Calculated properties

According to r²SCAN+rVV10, a shorted thin-film capacitor of wurtzite-structured Al0.67Sc0.33N(0001) with Si-terminated CoSi2(111) as top and bottom electrodes (8 cation planes thick, ordered alloy with zigzag chains of the rarer cation, fluorite-type CoSi2 strained to fit the film, abrupt single-domain model, polarized from bottom to top, with one N vacancy in the outermost layer at the bottom interface, one per 83 Å², neutral cell) (remark: not checked against measurements; an electrode reconstructed) has a vacancy formation energy E_f (N2 reference at 0 K, no correction) of 2.90 eV, a number of electrons accepted from the defect by the atoms of the bottom electrode itself, from Bader charge analysis of 0.49 and a Bader electron transfer ΔN (defect → top-electrode atoms) of -0.10. According to LDA on r²SCAN+rVV10 geometries, a wurtzite AlN(0001) slab between two RuAl(110) contacts held at equal potential (8 cation planes thick, CsCl-type RuAl strained to fit the film, abrupt single-domain model, polarized from bottom to top, with one N vacancy in the outermost layer at the top interface, one per 83 Å², neutral cell) (remark: not checked against measurements; the electrode is strained by up to 6.2%; an electrode reconstructed) has a vacancy formation energy E_f (N2 reference at 0 K, no correction) of 3.19 eV. At the PBEsol on r²SCAN+rVV10 geometries level, a shorted capacitor of wurtzite AlN (0001) between W(110) electrodes (8 cation planes thick, bcc W strained to fit the film, abrupt single-domain model, polarized from bottom to top, with one N vacancy in the outermost layer at the top interface, one per 42 Å², neutral cell) (remark: not checked against measurements) shows a vacancy formation energy E_f (N2 reference at 0 K, no correction) of 3.43 eV. At the PBEsol on r²SCAN+rVV10 geometries level, a wurtzite AlN(0001) slab between two CoAl(110) contacts held at equal potential (8 cation planes thick, CsCl-type CoAl strained to fit the film, abrupt single-domain model, polarized from bottom to top, with one N vacancy in the outermost layer at the bottom interface, one per 42 Å², neutral cell) (remark: not checked against measurements) shows a vacancy formation energy E_f (N2 reference at 0 K, no correction) of 2.71 eV.